Computed values

We ran HSE06 on K2CdO2 (Pbcn) and found that its calculated E_gap is 2.73 eV.
When La3Pt2Si3 (Cmcm) is calculated with r2SCAN, the net magnetic moment μ is 0.00 μB/atom.
When Bi7FeGa16S32 (I4) is calculated with r2SCAN, the density is 4.43 g/cm^3, the formation energy ΔE_cp relative to the most competing phases is 27 meV/atom and the cohesive energy per atom is 3.56 eV per atom.
We ran r2SCAN on Li4Pr3Sn4 (Immm) and found that its shear modulus μ is 38 GPa and its Young's modulus (Y) is 91 GPa.
When a (0 1 1)-oriented Y6Cu2Ag surface (Immm) is calculated with r2SCAN+rVV10, the surface energy is 1.26 J m-2.
We ran HSE06 on CdSnSb2 (I-42d) and found that its calculated E_g (direct) is 0.20 eV and its calculated band-gap energy (incl. SOC) is 0.00 eV.
We ran RPBE on a (1 1 -2)-oriented SrPd3P2 surface (C2/m) and found that its surface energy is 0.64 J m-2.
When the (010) surface of MgZn2Se3 (Imm2) is calculated with the study of adsorption in HSE06+D4 (starting from r2SCAN+rVV10's structures), the HSE06+D4 adsorption energy of oxygen is 1.96 eV, the HSE06+D4 adsorption energy of sulfur is 0.72 eV and the E_ads(O) − E_ads(S) (HSE06+D4) is 1.241 eV.
When HP3-silicon(IV) sulfide is calculated with HSE06, the calculated E_gap is 4.28 eV.
When the (211) surface of Hf2N (Pnnm) is calculated with r2SCAN, the E_vac − E_F is 3.29 eV.
When Gd2S3-type Sc2O3 (Pnma) (no spin) is calculated with r2SCAN, the calculated E_g (direct) is 2.42 eV. Measurements on Sc2O3 (Ia-3) find a band gap of 6.0 eV (approximate).
We ran HSE06 on NaLaTi2O6 (sodium lanthanum titanate) (Pmn2_1) and found that its calculated E_g (direct) is 3.78 eV, its calculated band-gap energy (incl. SOC) is 3.72 eV, its density is 5.13 g/cm^3 and its formation energy ΔE_cp relative to the most competing phases is 25 meV/atom.
When HfGeTe3 (Pnma) is calculated with the study of doping limits (r2SCAN+rVV10, against HSE06's band edges), the E_CBM − E_pin for n-type doping is 0.00 eV, the p-type doping limit above the VBM is -0.43 eV and the min(n-type doping limit below CBM, p-type doping limit above VBM) is -0.43 eV.
When Ag2BeSnSe4 (I-4) is calculated with r2SCAN, the formation energy is -0.45 eV per atom.
When Mg2ScSbO6 (R3) is calculated with r2SCAN, the self-trapped hole (STH) level above E_v is 2.08 eV and the self-trapping energy E_ST of a hole is 0.791 eV.
We ran r2SCAN on helium in an interstitial position in MgB9N (R-3m) and found that its binding energy E_b of one inserted He atom is -2.08 eV, its relaxation volume of one He interstitial is 4.7 Å3 and its change in total cell magnetisation on addition of one helium atom is 0.00 μB.
We ran r2SCAN on CeCuAsN (P4/nmm) and found that its net magnetic moment μ is 0.00 μB/atom.
We ran r2SCAN on Sr8Pa3IrF44 (P1) and found that its density is 4.59 g/cm^3, its formation energy ΔE_cp relative to the most competing phases is 70 meV/atom and its cohesive energy per atom is 4.69 eV per atom.
When zinc-blende beryllium monoxide is calculated with derived from HSE06, and from the study of self-trapping (r2SCAN, with the carrier's self-interaction removed), with any spin-orbit correction, the calculated E_g (incl. any SOC shift) − STH level depth is 6.26 eV.
When a (0001)-oriented Ta3C2 surface (R-3m) (sites: 2) is calculated with RPA, on RPBE's structures, the E_ads^RPA(CO) is -2.34 eV.
When Zn3In2F8 (C2/m) is calculated with r2SCAN, the mean atomic volume is 17.4 Å³ per atom.
When nitrogen in an interstitial position in Bi7Ta3O18 (P1) is calculated with the study of a defect (r2SCAN, against HSE06's band edges), the E_f(defect) at E_F = (E_V + E_C)/2 for the most favorable chemical potentials is 3.93 eV and the midgap interstitial formation energy E_form relative to the elemental phase is 2.90 eV.
When copper in an interstitial position in HgCdTe2 (R3m) is calculated with r2SCAN+rVV10, the binding energy E_b of one inserted Cu atom is -1.47 eV, the relaxation volume of one Cu interstitial is 17.7 Å3 and the change in total cell magnetisation on addition of one copper atom is 0.00 μB.
We ran r2SCAN on Zr2AlSi (Amm2) and found that its formation energy is -0.78 eV per atom.